Simulation summary

1. tetragonal Cr2As [P4/nmm, tetragonal], (001) face, 18.7 Å film: TASK (remark: doubtful) magnetic moment 1.07 Bohr magnetons per atom
2. VMn3Te8 [R-3m]: rVV10 magnetic moment 0.87 Bohr magnetons per atom
3. Mn2Fe4PdPtCo4 [C2/m]: rMS-RPBEl magnetic moment 2.34 Bohr magnetons per atom
4. rhombohedral NbCo3NiAg [R3m, rhombohedral]: HSE06 hybrid DFT magnetic moment 0.80 Bohr magnetons per atom
5. Fe2Pd6Cu [Fmmm], (100) surface, 3.9 Å film: r2SCAN meta-GGA magnetic moment 0.97 Bohr magnetons per atom
6. monoclinic HfVO4 [P2_1/c, monoclinic], (001) face, 14.6 Å film: vdW-DF magnetic moment 0.17 Bohr magnetons per atom
7. alpha-Gd2S3: HSE06 hybrid DFT magnetic moment 2.80 Bohr magnetons per atom
8. monoclinic NaNiO2 [P2_1/c, monoclinic], (010) face, 13.5 Å film: HSEsol magnetic moment 0.25 Bohr magnetons per atom